Simulation summary

the gas-phase insertion ZrF4 + SiH2 → Zr(SiH2F)F3 | ωB97M-V//ωB97X-D3(BJ) | Eckart tunneling correction factor for the highest transition state at 100 °C 1 | Eckart tunneling correction factor for the highest transition state at 200 °C 1 | Eckart tunneling correction factor for the highest transition state at 300 °C 1 | Eckart tunneling correction factor for the highest transition state at 400 °C 1
the gas-phase reaction HfI4 + Si(OH)2(OSiH3)2 → Hf(OSi(OH)(OSiH3)2)I3 + HI, second reactant: a molecular model of a geminal silanol; surface modeled: silica | ωB97M-V//ωB97X-D3(BJ) (remark: another of the model's groups binds in the highest saddle, which may lie too low) | Eckart tunneling correction factor for the highest transition state at 100 °C 1 | Eckart tunneling correction factor for the highest transition state at 200 °C 1 | Eckart tunneling correction factor for the highest transition state at 300 °C 1 | Eckart tunneling correction factor for the highest transition state at 400 °C 1
the gas-phase ligand exchange AlH(CH3)2 + SiH3N(CH3)2 → AlH(N(CH3)2)(CH3) + SiH3CH3 | ωB97M-V//ωB97X-D3(BJ) | Eckart tunneling correction factor for the highest transition state at 100 °C 1.1 | Eckart tunneling correction factor for the highest transition state at 200 °C 1 | Eckart tunneling correction factor for the highest transition state at 300 °C 1 | Eckart tunneling correction factor for the highest transition state at 400 °C 1
the gas-phase ligand exchange SiCl4 + SiH4 → SiHCl3 + SiH3Cl | ωB97M-V//ωB97X-D3(BJ) | Eckart tunneling correction factor for the highest transition state at 100 °C 1 | Eckart tunneling correction factor for the highest transition state at 200 °C 1 | Eckart tunneling correction factor for the highest transition state at 300 °C 1 | Eckart tunneling correction factor for the highest transition state at 400 °C 1
formation of W(N(CH₃)₂)Cl₅ and SiH₃Cl from WCl₆ and SiH₃N(CH₃)₂ by gas-phase ligand exchange | ωB97M-V//ωB97X-D3(BJ) | Eckart tunneling correction factor for the highest transition state at 100 °C 1 | Eckart tunneling correction factor for the highest transition state at 200 °C 1 | Eckart tunneling correction factor for the highest transition state at 300 °C 1 | Eckart tunneling correction factor for the highest transition state at 400 °C 1
gas-phase oxidative addition MoCp2 + CH4 → MoH(CH3)Cp2 | ωB97M-V//ωB97X-D3(BJ) | Eckart tunnelling correction κ at 100 °C for the highest transition state in the singlet channel 1.7 | Eckart tunnelling correction κ at 200 °C for the highest transition state in the singlet channel 1.4 | Eckart tunnelling correction κ at 300 °C for the highest transition state in the singlet channel 1.2 | Eckart tunnelling correction κ at 400 °C for the highest transition state in the singlet channel 1.2
gas-phase reaction SiCl(CH3)3 + Si(OOH)(OSiH3)3 → Si(CH3)3(OOSi(OSiH3)3) + HCl, second reactant: a molecular model of a hydroperoxide; surface modeled: silica | ωB97M-V//ωB97X-D3(BJ) | Eckart tunneling correction factor for the highest transition state at 100 °C 1 | Eckart tunneling correction factor for the highest transition state at 200 °C 1 | Eckart tunneling correction factor for the highest transition state at 300 °C 1 | Eckart tunneling correction factor for the highest transition state at 400 °C 1
vapor-phase ligand metathesis of Rh(CH₂CHCH₂)₃ with SiH₂Cl₂ giving Rh(CH₂CHCH₂)₂Cl and SiH₂ClCH₂CHCH₂ | ωB97M-V//ωB97X-D3(BJ) | Eckart tunneling correction factor for the highest transition state at 100 °C 1 | Eckart tunneling correction factor for the highest transition state at 200 °C 1 | Eckart tunneling correction factor for the highest transition state at 300 °C 1 | Eckart tunneling correction factor for the highest transition state at 400 °C 1
gas-phase protolysis WH2Cp2 + N2H4 → WH2(NH2NH)Cp + CpH | ωB97M-V//ωB97X-D3(BJ) | Eckart tunneling correction factor for the highest transition state at 100 °C 3 | Eckart tunneling correction factor for the highest transition state at 200 °C 2 | Eckart tunneling correction factor for the highest transition state at 300 °C 1.6 | Eckart tunneling correction factor for the highest transition state at 400 °C 1.4
gas-phase abstraction Mo(PhEt)2 + H → Mo(cyclo[C(CHCH3)CHCHCHCHCH])(PhEt) + H2, PhEt: ethylbenzene | ωB97M-V//ωB97X-D3(BJ) | Eckart tunneling correction factor for the highest transition state at 100 °C 3.1 | Eckart tunneling correction factor for the highest transition state at 200 °C 2 | Eckart tunneling correction factor for the highest transition state at 300 °C 1.6 | Eckart tunneling correction factor for the highest transition state at 400 °C 1.4
gas-phase abstraction Ni(tmeda)Cl2 + OH → Ni(CH3N(CH3)CH2CHN(CH3)CH3)Cl2 + H2O, tmeda: tetramethylethylenediamine | ωB97M-V//ωB97X-D3(BJ) (remark: spin-contaminated) | Eckart tunneling correction factor for the highest transition state at 100 °C 3.6 | Eckart tunneling correction factor for the highest transition state at 200 °C 2.1 | Eckart tunneling correction factor for the highest transition state at 300 °C 1.7 | Eckart tunneling correction factor for the highest transition state at 400 °C 1.4
bimolecular gas-phase abstraction step SiH₃ + HfCl₄ → SiH₃Cl + HfCl₃ | ωB97M-V//ωB97X-D3(BJ) | Eckart tunneling correction factor for the highest transition state at 100 °C 1 | Eckart tunneling correction factor for the highest transition state at 200 °C 1 | Eckart tunneling correction factor for the highest transition state at 300 °C 1 | Eckart tunneling correction factor for the highest transition state at 400 °C 1
gas-phase reaction RuO4 + Si(OOH)(OSiH3)3 → RuO3(OOSi(OSiH3)3)(OH), second reactant: a molecular model of a hydroperoxide; surface modeled: silica | ωB97M-V//ωB97X-D3(BJ) | Eckart tunneling correction factor for the highest transition state at 100 °C 1.9 | Eckart tunneling correction factor for the highest transition state at 200 °C 1.5 | Eckart tunneling correction factor for the highest transition state at 300 °C 1.3 | Eckart tunneling correction factor for the highest transition state at 400 °C 1.2
the gas-phase ligand exchange RhCl(CO)2 + SiH(CH3)3 → RhH(CO)2 + SiCl(CH3)3 | ωB97M-V//ωB97X-D3(BJ) | Eckart tunneling correction factor for the highest transition state at 100 °C 1 | Eckart tunneling correction factor for the highest transition state at 200 °C 1 | Eckart tunneling correction factor for the highest transition state at 300 °C 1 | Eckart tunneling correction factor for the highest transition state at 400 °C 1
gas-phase reaction SiCl(CH3)3 + SiH(OSiH3)3 → Si(CH3)3(Si(OSiH3)3) + HCl, second reactant: a molecular model of a hydride; surface modeled: silica | ωB97M-V//ωB97X-D3(BJ) | Eckart tunneling correction factor for the highest transition state at 100 °C 1.6 | Eckart tunneling correction factor for the highest transition state at 200 °C 1.3 | Eckart tunneling correction factor for the highest transition state at 300 °C 1.2 | Eckart tunneling correction factor for the highest transition state at 400 °C 1.1
the gas-phase ligand exchange TiF4 + Si2H6 → TiHF3 + SiH3SiH2F | ωB97M-V//ωB97X-D3(BJ) | Eckart tunneling correction factor for the highest transition state at 100 °C 1 | Eckart tunneling correction factor for the highest transition state at 200 °C 1 | Eckart tunneling correction factor for the highest transition state at 300 °C 1 | Eckart tunneling correction factor for the highest transition state at 400 °C 1
vapor-phase ligand metathesis of In(CH₃)₃ with SiH₂Cl₂ giving In(CH₃)₂Cl and SiH₂ClCH₃ | ωB97M-V//ωB97X-D3(BJ) | Eckart tunneling correction factor for the highest transition state at 100 °C 1 | Eckart tunneling correction factor for the highest transition state at 200 °C 1 | Eckart tunneling correction factor for the highest transition state at 300 °C 1 | Eckart tunneling correction factor for the highest transition state at 400 °C 1
gas-phase oxidative addition Pt(CH3)2(cod) + H2 → PtH2(CH3)2(cod), cod: 1,5-cyclooctadiene | ωB97M-V//ωB97X-D3(BJ) | Eckart tunneling correction factor for the highest transition state at 100 °C 1.4 | Eckart tunneling correction factor for the highest transition state at 200 °C 1.2 | Eckart tunneling correction factor for the highest transition state at 300 °C 1.2 | Eckart tunneling correction factor for the highest transition state at 400 °C 1.1
vapor-phase ligand metathesis of SiH₂Cl₂ with BH₃ giving SiH₃Cl and BH₂Cl | ωB97M-V//ωB97X-D3(BJ) | Eckart tunneling correction factor for the highest transition state at 100 °C 1 | Eckart tunneling correction factor for the highest transition state at 200 °C 1 | Eckart tunneling correction factor for the highest transition state at 300 °C 1 | Eckart tunneling correction factor for the highest transition state at 400 °C 1
vapor-phase ligand metathesis of IrF₆ with Al(C₂H₅)₃ giving Ir(C₂H₅)F₅ and Al(C₂H₅)₂F | ωB97M-V//ωB97X-D3(BJ) | Eckart tunneling correction factor for the highest transition state at 100 °C 1 | Eckart tunneling correction factor for the highest transition state at 200 °C 1 | Eckart tunneling correction factor for the highest transition state at 300 °C 1 | Eckart tunneling correction factor for the highest transition state at 400 °C 1
formation of Mo(N(CH₃)₂)Cl₃ and SiH₃Cl from MoCl₄ and SiH₃N(CH₃)₂ by gas-phase ligand exchange | ωB97M-V//ωB97X-D3(BJ) | Eckart tunneling correction factor for the highest transition state at 100 °C 1 | Eckart tunneling correction factor for the highest transition state at 200 °C 1 | Eckart tunneling correction factor for the highest transition state at 300 °C 1 | Eckart tunneling correction factor for the highest transition state at 400 °C 1
gas-phase reaction SiHCl₃ + (CH₃)₂NNH₂ → SiHCl₂NHN(CH₃)₂ + HCl | ωB97M-V//ωB97X-D3(BJ) | Eckart tunneling correction factor for the highest transition state at 100 °C 1 | Eckart tunneling correction factor for the highest transition state at 200 °C 1 | Eckart tunneling correction factor for the highest transition state at 300 °C 1 | Eckart tunneling correction factor for the highest transition state at 400 °C 1
homogeneous gas reaction in which Mo(CO)₅ oxidatively adds SiH₂Cl₂ to afford Mo(SiH₂Cl)Cl(CO)₅ | ωB97M-V//ωB97X-D3(BJ) | Eckart tunneling correction factor for the highest transition state at 100 °C 1 | Eckart tunneling correction factor for the highest transition state at 200 °C 1 | Eckart tunneling correction factor for the highest transition state at 300 °C 1 | Eckart tunneling correction factor for the highest transition state at 400 °C 1
vapor-phase ligand metathesis of TaF₅ with SiH₂I₂ giving TaF₄I and SiH₂FI | ωB97M-V//ωB97X-D3(BJ) | Eckart tunneling correction factor for the highest transition state at 100 °C 1 | Eckart tunneling correction factor for the highest transition state at 200 °C 1 | Eckart tunneling correction factor for the highest transition state at 300 °C 1 | Eckart tunneling correction factor for the highest transition state at 400 °C 1